Computed values

h-scandium nitride (P63/mmc, #194), relaxed from P63/mmc | PET-OMat-S+D3(BJ) (machine-learned potential) | elastic modulus C44 128.6 GPa | VRH Poisson's ratio 0.303 | longitudinal sound velocity vl (polycrystalline) 8.472 km/s | polycrystalline transverse sound velocity 4.506 km/s | elastic Debye temperature θD 632.9 K [lab value: ScN (Fm-3m): Debye temperature = 721 K]
Ba1 Ge1 O9 Si3 (P-6c2, #188) | MACE-MPA-0 (machine-learned potential) | elastic modulus C44 60.44 GPa | VRH Poisson's ratio 0.275 | longitudinal sound velocity vl (polycrystalline) 7.252 km/s | polycrystalline transverse sound velocity 4.037 km/s | elastic Debye temperature θD 564.1 K
ordered In0.2Ga0.8As (I-4m2, #119) | DFT-PBEsol | elastic modulus C44 48.78 GPa | VRH Poisson's ratio 0.256 | Vickers hardness (empirical model) 5.809 GPa | longitudinal sound velocity vl (polycrystalline) 4.673 km/s | polycrystalline transverse sound velocity 2.675 km/s | elastic Debye temperature θD 307.9 K
Be5 Hf1 (P6/mmm, #191) | PET-OMAD-S (machine-learned potential) | elastic modulus C44 149.5 GPa | VRH Poisson's ratio 0.160 | longitudinal sound velocity vl (polycrystalline) 6.452 km/s | polycrystalline transverse sound velocity 4.105 km/s | elastic Debye temperature θD 622.5 K
nevskite (bismuth monoselenide) | DFT (LDA) | elastic modulus C44 35.26 GPa | VRH Poisson's ratio 0.270
Cu2 Ga2 Pt1 (R3m, #160) | PET-OMat-S (machine-learned potential) | elastic modulus C44 28.18 GPa | VRH Poisson's ratio 0.400 | longitudinal sound velocity vl (polycrystalline) 3.753 km/s | polycrystalline transverse sound velocity 1.534 km/s | elastic Debye temperature θD 212.4 K
Cl6 Cs4 Zn1 (Im-3m, #229) | DFT-PBE | elastic modulus C44 7.61 GPa
beta-AgLi (Pm-3m, #221) | DFT-PBE | elastic modulus C44 29.87 GPa | VRH Poisson's ratio 0.348
ordered In0.75Al0.25P0.5As0.5 (R3m, #160) | PET-OMAD-S (machine-learned potential) | elastic modulus C44 25.42 GPa | VRH Poisson's ratio 0.297 | Vickers hardness (empirical model) 4.398 GPa | longitudinal sound velocity vl (polycrystalline) 4.601 km/s | polycrystalline transverse sound velocity 2.474 km/s | elastic Debye temperature θD 279.6 K
Al7 Ba1 Ge1 Sr1 (P4mm, #99) | PET-OMat-S (machine-learned potential) | elastic modulus C44 22.31 GPa
zinc germanium nitride (R3m, #160) | vdW-DF-cx | elastic modulus C44 69.74 GPa
Ru1 Si1 V1 (F-43m, #216) | DFT-PBE | elastic modulus C44 43.24 GPa | VRH Poisson's ratio 0.409 | longitudinal sound velocity vl (polycrystalline) 5.989 km/s | polycrystalline transverse sound velocity 2.346 km/s | elastic Debye temperature θD 316.9 K